Simulation summary

Q: What does LDA give for Pd2AuCu3 [P4/mmm]?
A: The density of states within about 0.4 eV of the Fermi level is 0.380 states/eV per atom.

Q: What does HSE06+D3(BJ) give for a neutral S vacancy (3-fold site) in AlPS4 [C2/m] (48-atom cell, from the pure elements) (remark: doubtful: it includes the strain energy of another functional's geometry)?
A: The formation energy is 1.8 eV.

Task: estimate the HSE result for a (101)-oriented surface of Au5Ag4Ge [P4/mmm] (film thickness 11.4 Å).
Answer: work function 4.5 eV

Q: What does r2SCAN+D3(BJ) give for a 2D sheet of ordered HfS1.2Se0.8 [C2/m] (2 ML)?
A: The electron affinity is 5.0 eV.